Simulation summary

Within LDA, a 2D sheet of BiAsSe2Te in R3m, rhombohedral (2-layer-thick film) is found to have an effective mass of electrons of 0.08 m₀. SrHg in R-3m, rhombohedral was studied in PBEsol, where its density of electronic states g(E) within roughly 0.4 eV on either side of the Fermi level equals 0.648 states/eV per atom, its Drude plasma energy ħω_p averaged over directions equals 5.160 eV, its ωp (basal plane) equals 5.169 eV, its ħω_p,c equals 5.142 eV, its directionally averaged resistivity–mean free path product equals 14.72 10⁻¹⁶ Ω m² and its resistivity–mean free path product in the basal plane equals 14.74 10⁻¹⁶ Ω m². Within r²SCAN+rVV10, Ga substituting for Sn (next to 4 S and 2 Se) in Sn2S3Se in Ima2 (1 in 8) (remark: doubtful) is found to have a net magnetic moment of the simulation cell (spin only) of 0.332 μB and a maximum local spin moment of 0.092 μB. Within PBEsol, a sheet of Al2Ga2TeSeS2 is found to have a mean in-plane stiffness (2D Young's modulus) of 69.00 N/m and a ΔE_mix vs. isostructural 2D Ga4TeSeS2 and 2D Al4TeSeS2 of -20.18 meV/atom. the (010) In2GaP2As surface in Imm2, orthorhombic (18.4 Å thick film) was studied in r2SCAN, where its E_vac − E_VBM equals 5.2 eV. The (100) surface of GaAl2 in C2/m (21.1 Å film) was studied in PBEsol (remark: doubtful), where its density of electronic states g(E) within roughly 0.2 eV on either side of the Fermi level equals 0.385 states/eV per atom. Ga2ScAl3B2N8 in Cm, monoclinic was studied in rev-vdW-DF2 (remark: doubtful: it includes the strain energy of another functional's geometry), where its ΔHf equals -1.1 eV per atom. Within PBE, wurtzite gallium antimonide is found to have a V/N of 30 Å3/atom. Fe-site Ru (next to 4 Co, 4 Fe and 4 Ni) in Fe6Co3PdNi2 in Cmmm, orthorhombic (doped with 8.33% ruthenium) was studied in PBEsol, where its unit cell dimension a equals 5.076 Å, its b lattice parameter equals 15.27 Å, its unit-cell edge length c equals 3.485 Å, its mean dopant–neighbour distance over the 12 closest atoms equals 2.508 Å and its lattice volume change on a per-atom basis equals 0.251 %. Within PBE, O-site N (next to 1 W) in MoWO6 in P4mm, tetragonal (substituted fraction x = 1/24) is found to have a net magnetic moment of the simulation cell (spin only) of 1 μB and a maximum local spin moment of 0.394 μB. the (11-20) Al2PAs surface in R3m, rhombohedral (9.9 Å thick film) was studied in WC, where its E_vac − E_VBM equals 5.6 eV. Within rSCAN, a 2D sheet of Sn3GeS5Se3 (remark: doubtful) is found to have an electron affinity χ of 5.4 eV. Within PBEsol, TiTaAl2 in Pmmm is found to have a unit cell dimension a of 2.813 Å, a b lattice parameter of 4.062 Å, a unit-cell edge length c of 5.614 Å, a volumetric mass density of 7.321 g cm⁻³, a mean nearest-neighbor separation of 2.797 Å and a shortest interatomic contact of 2.788 Å. Within PET-OMat-S+D3(BJ) (machine-learned potential), tantalum diphosphide in C2/m, monoclinic is found to have a ΔHf of -0.7 eV per atom. Ge4SSeTe2 in Pm, monoclinic was studied in GLLB-SC, where its effective mass of electrons equals 0.24 m₀. Within PBEsol, a neutral N interstitial defect in WC-type tantalum arsenide (36 atoms per supercell) is found to have a maximum displacement of a host atom from its unrelaxed position of 0.090 Å.